First-principles data

the aqueous oxidation of the Si-Si bond of SiHF-Si on an edge of a ten-atom cage cut from silicon and capped with H, as on a (100) face (a cluster model of silicon) by HO2⁻ (3 further explicit waters, etchant at 1 mol/L, multistep oxidation) was studied in PBE0-D3(BJ)/SMD//B3LYP-D4 (remark: this method missed its lab check), where its activation free energy at 25 °C (largest rise from the reactants or any earlier minimum) equals 26.7 kJ/mol and its log₁₀(k$_{TST}$/s⁻¹) per bond (25 °C, [etchant] = 1 M) equals 8.1.
Within r²SCAN+rVV10, free-standing HfO$_2$(111) (cubic P-43m parent phase, thickness of 5 cation layers) (with 2 × (O replaced by 2 F) on each face per 44 Å² cell) (remark: not checked against measurements; the film left that phase as it relaxed, and what it became depends on the search) is found to have an effective coordination number (ECoN) of cation layer 1, counted from the surface (average of the two surfaces) of 5.6, an effective coordination number (ECoN) of cation layer 2, counted from the surface (average of the two surfaces) of 6.0 and an effective coordination number (ECoN) of cation layer 3, counted from the surface (average of the two surfaces) of 6.1.
Within optB88-vdW//r²SCAN+rVV10, the reaction RuCp2 → C10H9Ru* + H* (by C-H scission, with the H going to the surface's N; RuCp2 = bis(cyclopentadienyl)ruthenium) at a full inhibitor layer of acetic acid (bound by AcOH → C2H3O2* + ½ H2; 5.6 per nm²) on bare TiN(100) slab (1.78 nm² cell) (remark: not checked against measurements; a product has no bond to the surface, and might desorb) is found to have a reaction energy from the separated reactants to the adsorbed products of 2.33 eV.
The reaction H* + H* → H2(g) (recombinative desorption) at neighbouring atoms of two dimers in one row (Ge-H and Ge-H) on otherwise clean Ge(001)-2×1, with one Sn atom as the first atom's partner in its dimer (2.56 nm² cell) was studied in r²SCAN+rVV10, where its ZPVE correction to the activation barrier equals -0.11 eV and its zero-point vibrational contribution to the energy of reaction to the separated products equals -0.13 eV.